bare (111) face of copper, dicarbonyl(cyclopentadienyl)cobalt adsorbed on a full inhibitor layer of butanethiol (bound by BuSH → C4H9S* + ½ H2; 6.1 per nm²), less one molecule per cell,, 1.48 nm² cell; transition-state theory on r²SCAN+rVV10 (remark: not checked against measurements; with estimated vibrations); log10 of the molecular desorption rate constant in s⁻¹ at 150 °C: 12.6
hydrogen-passivated Si0.5Ge0.5(100)-(2×1) surface with a single H on every dimer atom, tricarbonyl(2,3-dimethylbutadiene)ruthenium adsorbed, 1.22 nm² cell; transition-state theory on ωB97M-V//r²SCAN+rVV10 (remark: not checked against measurements; one random arrangement of the alloy); log10 of the molecular desorption rate constant in s⁻¹ at 150 °C: 10.8; log10 of the molecular desorption rate constant in s⁻¹ at 250 °C: 12.2; log10 of the molecular desorption rate constant in s⁻¹ at 350 °C: 13.1
bare (0001) face of ruthenium, tricarbonyl(trimethylenemethane)ruthenium adsorbed on a full inhibitor layer of 1,2-ethanedithiol (bound by ethanedithiol → C2H5S2* + ½ H2; 3.2 per nm²), 1.57 nm² cell; transition-state theory on optB88-vdW//r²SCAN+rVV10 (remark: not checked against measurements; with estimated vibrations); log10 of the molecular desorption rate constant in s⁻¹ at 150 °C: 12.7
wurtzite CoO(0001) with 5.7 bridging OH per nm² (a model of cobalt's native oxide), carrying the product of MoO2Cl2 → MoO2Cl* + Cl*, H2 adsorbed, 1.40 nm² cell; transition-state theory on rev-vdW-DF2//r²SCAN+rVV10 (remark: not checked against measurements; this method nearly closes the oxide's gap); log10 of the molecular desorption rate constant in s⁻¹ at 350 °C: 13.0; log10 of the molecular desorption rate constant in s⁻¹ at 450 °C: 13.0